[DFT (r2SCAN)] Tb6Er2YSc3 (C2/m, No. 12), neutral yttrium vacancy (V(Y)), Y-rich (remark: Another defect let the crystal relax to a form that is 16 meV per atom lower, so the crystal is unstable at 0 K, and these numbers are for the undistorted form): formation energy without structural relaxation = 1.70 eV, change in total magnetic moment excluding 4f moments = -0.7 μB
[DFT (r2SCAN)] CaIn2 (P6_3/mmc, No. 194), neutral indium vacancy (V(In)), In-rich: formation energy without structural relaxation = 1.99 eV
[DFT (r2SCAN)] Sm11Ni4In9 (Cmmm, No. 65), neutral samarium vacancy (V(Sm)), site 4i at 0 0.16 0, Sm-rich: formation energy without structural relaxation = 2.08 eV, change in total magnetic moment excluding 4f moments = 0.0 μB
[DFT (r2SCAN)] Li2RhGa (F-43m, No. 216), neutral gallium vacancy (V(Ga)), Ga-rich: formation energy without structural relaxation = 3.19 eV, total moment difference (final − initial) = 0.0 μB